DFT results

Compound  Space group  Case  Method  Remark  Ionization energy [eV]  observed
BaCs2I4(010)  C2/m  10.1 Å film  hybrid DFT (HSE06)  -  6.5  -
BiIn2Sb(110)  I-42d  7.0 Å film  HLE16  -  5.4  -
Ca3N2  C2/m  (100) surface, 12.1 Å film  hybrid DFT (HSE06)  -  2.9  -
C3NH5Br  P-1  two-dimensional crystal, 1 layer  optPBE-vdW  -  7.0  -
GdSe2Tl(11-20)  R-3m  4.1 Å film  hybrid DFT (HSE06)  -  5.6  -
BaFLaS2(100)  P4/nmm  8.3 Å film  hybrid DFT (HSE06)  -  5.7  -
AsCa2I(11-20)  R-3m  6.5 Å film  hybrid DFT (HSE06)  -  4.0  -
AlSbTeZn(11-20)  R3m  8.7 Å film  LAK  -  5.2  -
AlB2GaP4(010)  Cm  8.7 Å film  BEEF-vdW  -  5.7  -
KTlO2  R-3m  (11-20) surface, 6.9 Å film  HISS  -  5.9  -
Bi2Br7Rb(100)  P-1  14.7 Å film  hybrid DFT (HSE06)  -  7.2  -
InS4Sb  P2/m  two-dimensional crystal, 1 layer  r2SCAN-L  -  6.5  -
Pb2SSnTe2(11-20)  P-3m1  8.8 Å film  DFT (PBEsol)  -  4.5  -
Al5Ni2TaTi2(101)  P4/mbm  3.6 Å film  hybrid DFT (HSE06)  -  4.1  -
ramsdellite-type O2Ti(100)  -  14.1 Å film  OFR2  -  7.8  O2Ti (phase not stated): ionisation energy 7.3 eV
InSbSe  Cm  two-dimensional crystal, 2 layers  rev-vdW-DF2  doubtful  4.8  -
Sc2Se3  -  Y substitutional on Sc in a sheet, 1 in 14  r2SCAN+rVV10  -  6.7  -
Cu2SeSiTe2(100)  Cmc21  12.2 Å film  hybrid DFT (HSE06)  -  5.2  -
In5NP4(11-20)  R3m  4.0 Å film  hybrid DFT (HSE06)  -  6.0  -
CI2Y2  P-3m1  two-dimensional crystal, 2 layers  optB86b-vdW  -  5.2  -
SrCaAg2As2  P-3m1  (11-20) surface, 4.5 Å film  r2SCAN+rVV10  -  3.7  -
Ag2CrF8Ga(010)  Cmmm  3.8 Å film  r2SCAN+rVV10  -  6.8  -
B2C2Ca(100)  I4/mcm  5.3 Å film  GAM  -  4.6  -
GaInN5Sc3(010)  Imm2  6.8 Å film  HISS  -  4.8  -
AuCsTe  -  slab model of the (001) surface, about 14 Å thick, with Rb for the outermost Cs  HSE12s  -  4.3  -
ScSH  P-6m2  (11-20) surface, 6.9 Å film  hybrid DFT (HSE06)  -  5.9  -
CCaFO3Rb(11-20)  P-6m2  5.1 Å film  r2SCAN+D3(BJ)-ATM  -  5.8  -
ordered MgS0.5Se0.5(110)  I-42d  8.2 Å film  GAM  -  6.0  -
Ca4GeS5  I4  (100) surface, 17.7 Å film  HLE16  -  5.5  -
cubic CaZrF6  Fm-3m  (110) surface, 12.0 Å film  r2SCAN+D3(BJ)  -  9.2  -
I2Na4O(100)  I4/mmm  9.3 Å film  HISS  -  5.8  -
GaInSSe2  R3m  two-dimensional crystal, 1 layer  PBEsol+D3(BJ)  doubtful  4.8  -